Computed values

Calculations on rutile NiF2 (P42/mnm) (+1.6% biaxial strain in the (001) plane, other dimensions held) with r2SCAN yield a mean nearest-neighbour distance of 2.019 Å.

With PBE+D3(BJ), we obtain for CdSnS3 (R3m) (+3% uniaxial strain along [1-100], other dimensions held) a mean nearest-neighbour distance of 2.565 Å, a minimum first-shell distance around S of 2.449 Å and a maximum distance from S to its first-shell neighbors of 3.247 Å.